Simulation summary

| compound | symmetry | case | theory | calculated Eg [eV] |
|---|---|---|---|---|
| YPb₂SbO₆ | Fm-3m | - | PBEsol | 2.38 |
| W₃Ni | Fm-3m | - | AM05 | 0.00 |
| germanium tetrachloride (GeCl₄) | C2/c | - | HSE06+D3 | 5.85 |
| CdLiKS₂ | C2/m | - | r2SCAN | 2.47 |
| ordered Ge₀.₅Sn₀.₅O₂ | C2 | - | LDA | 2.39 |
| NiAgI₄ | C2 | +4.5% [010]/[100] shear strain | HSE06 | 0.76 |
| BiSbOSe₂ | Cmc2₁ | with the lattice vectors of BiSbOS₂ | HSE06 | 1.02 |
| In3Te4 | R-3m | +1.5% uniaxial strain along [0001] | TM | 0.00 |
| Cu₂YMg | Fm-3m | - | HISS | 0.00 |
| ordered MgZr₀.₅Ti₀.₅O₃ | R3 | +3% equibiaxial strain in (11-20) | HSEsol | 5.09 |
| Ba2STe | P4/nmm | - | r2SCAN | 2.12 |
| Zr3Pt2Si4 | C2/m | +0.75% biaxial strain in the (010) plane | r2SCAN | 0.00 |